We ran r²SCAN+U on the (001) facet of Nd₂Co(SO₄)₂(TeO₃)₂ [P-1, no. 2] (half a plane of Co termination above O, from the bulk band edges) (remark: 4f levels left out) and found that its electron affinity is 2.44 eV.